Compound & Symmetry & Theory & Result & measured \\
\hline
cubic Mg$_{6}$SbAsN$_{2}$ & Fm$\bar{3}$m, no. 225 & r2SCAN+rVV10 & theoretical density 3.96 g cm⁻³; energy above the convex hull of competing phases 10 meV atom⁻¹; E$_{coh}$ 3.48 eV/atom & - \\
hexagonal AlSrSbO & P6$_{3}$mc, no. 186 & r2SCAN+rVV10 & theoretical density 4.50 g cm⁻³; energy above the convex hull of competing phases 152 meV atom⁻¹; E$_{coh}$ 4.71 eV/atom & - \\
hexagonal GaIn$_{2}$N$_{3}$ & P6$_{1}$, no. 169 & DFT (r2SCAN) & theoretical density 6.73 g cm⁻³; energy above the convex hull of competing phases 27 meV atom⁻¹; E$_{coh}$ 3.92 eV/atom & - \\
orthorhombic NbGe$_{2}$ & Pnma, no. 62 & DFT (r2SCAN) & theoretical density 7.74 g cm⁻³; energy above the convex hull of competing phases 76 meV atom⁻¹; E$_{coh}$ 4.97 eV/atom; DOS at E$_{F}$ 0.52 per eV per atom & NbGe2 (CrSi2 type, P6222): density = 8.295 g/cm³ (X-ray density) \\
tetragonal NbBa$_{2}$O$_{4}$ & I4/mmm, no. 139 & DFT (r2SCAN) & theoretical density 6.36 g cm⁻³; energy above the convex hull of competing phases 6 meV atom⁻¹; E$_{coh}$ 6.15 eV/atom; DOS at E$_{F}$ 0.30 per eV per atom & - \\
YZrN2 & P4/nmm & DFT (r2SCAN) & theoretical density 6.53 g cm⁻³; energy above the convex hull of competing phases 45 meV atom⁻¹; E$_{coh}$ 6.78 eV/atom; DOS at E$_{F}$ 0.23 per eV per atom & - \\
monoclinic Mo$_{2}$V$_{2}$O$_{11}$ & P2$_{1}$/c, no. 14 & DFT (r2SCAN) & theoretical density 3.87 g cm⁻³; E$_{coh}$ 5.69 eV/atom & - \\
orthorhombic Fe$_{2}$Ca$_{2}$O$_{5}$ & Cmc2$_{1}$, no. 36 & r2SCAN+U & theoretical density 4.32 g cm⁻³; energy above the convex hull of competing phases 67 meV atom⁻¹ & Fe2Ca2O5 (Pnma): density = 3.98 g/cm³ \\
Rb2Si4O9 & P-62m & r2SCAN+rVV10 & theoretical density 2.59 g cm⁻³; energy above the convex hull of competing phases 118 meV atom⁻¹; E$_{coh}$ 5.88 eV/atom & Rb2Si4O9 (amorphous): density = 2.862 g/cm³ \\
tetragonal ThSb$_{3}$N & P4/nmm, no. 129 & r2SCAN+rVV10 & theoretical density 7.98 g cm⁻³; energy above the convex hull of competing phases 71 meV atom⁻¹; E$_{coh}$ 4.73 eV/atom; DOS at E$_{F}$ 0.29 per eV per atom & - \\
triclinic Cu$_{15}$O$_{16}$ & P$\bar{1}$, no. 2 & r2SCAN+U+rVV10 & theoretical density 6.46 g cm⁻³; energy above the convex hull of competing phases 43 meV atom⁻¹ & - \\
rhombohedral Zr$_{30}$In$_{5}$CBi$_{18}$ & R$\bar{3}$m, no. 166 & DFT (r2SCAN) & theoretical density 9.52 g cm⁻³; energy above the convex hull of competing phases 30 meV atom⁻¹; E$_{coh}$ 4.76 eV/atom; DOS at E$_{F}$ 0.35 per eV per atom & - \\